Calculated properties

optB88-vdW//rev-vdW-DF2 run on Rh(acac)(cod) adsorbed on Rh(211) precovered with 7.9 O per nm², 1.78 nm² cell, acac: acetylacetonate, cod: 1,5-cyclooctadiene (remark: the same calculation in rev-vdW-DF2 missed its lab check on clean surfaces; the surface itself rearranges; the clean surface was searched harder than the layer; it binds differently on the clean surface) finished: change in adsorption energy from the clean surface (positive if weaker) = 1.45 eV
r2SCAN+rVV10//rev-vdW-DF2 run on HCO adsorbed on Mo(110) precovered with 1.1 PhMe per nm², simulation cell of 1.75 nm² in the surface plane (remark: the same calculation in rev-vdW-DF2 missed its lab check on clean surfaces; the clean surface's cell may differ in width) finished: change in adsorption energy from the clean surface (positive if weaker) = -0.02 eV
optB88-vdW//rev-vdW-DF2 run on CH3CHOH(ads) on Ru(0001) at a preadsorbed hfac coverage of 1.3 nm⁻², 1.59 nm² cell, hfac: hexafluoroacetylacetonate (remark: the same calculation in rev-vdW-DF2 missed its lab check on clean surfaces; the clean surface's cell may differ in width) finished: change in adsorption energy from the clean surface (positive if weaker) = -0.33 eV
r2SCAN+rVV10//rev-vdW-DF2 run on adsorbed CH2OH on Ir(211) (cyclopentadienyl precoverage 1.6 nm⁻²), simulation cell of 1.82 nm² in the surface plane (remark: the same calculation in rev-vdW-DF2 missed its lab check on clean surfaces; an adsorbed state may be short-lived; the clean surface's cell may differ in width) finished: change in adsorption energy from the clean surface (positive if weaker) = 0.18 eV
RPBE//rev-vdW-DF2 run on SiH3Cl* on TaSi2(10-12) (Si-terminated) with 9.2 Cl per nm² pre-adsorbed, simulation cell of 1.53 nm² in the surface plane (remark: the same calculation in rev-vdW-DF2 missed its lab check on clean surfaces; the surface itself rearranges; the layer rearranges into a lower form than its reference; it may split as it lands; may include a further rebuilding of the surface; the layer is metastable; it binds differently on the clean surface) finished: change in adsorption energy from the clean surface (positive if weaker) = 0.32 eV
RPBE//rev-vdW-DF2 run on atomic I adsorbed on Co/Si-terminated CoSi(100) precovered with 1.9 (EtCp) per nm², 1.56 nm² cell (remark: the same calculation in rev-vdW-DF2 missed its lab check on clean surfaces; the clean surface's cell may differ in width) finished: change in adsorption energy from the clean surface (positive if weaker) = 0.10 eV
r2SCAN+rVV10//rev-vdW-DF2 run on Sc(acac)3 adsorbed on Al/Sc-terminated Al3Sc(111) precovered with 10.3 Sc per nm², 2.03 nm² cell, acac: acetylacetonate (remark: the same calculation in rev-vdW-DF2 missed its lab check on clean surfaces; the surface itself rearranges; may include the slab's own magnetism; it may split as it lands; it binds differently on the clean surface) finished: change in adsorption energy from the clean surface (positive if weaker) = -9.07 eV
RPBE//rev-vdW-DF2 run on SiH4 adsorbed on Si-terminated MnP-type RhSi(011) (axes b < a < c) precovered with 4.4 CH2CHCH2 per nm², simulation cell of 1.58 nm² in the surface plane (remark: the same calculation in rev-vdW-DF2 missed its lab check on clean surfaces; it binds differently on the clean surface) finished: change in adsorption energy from the clean surface (positive if weaker) = -0.07 eV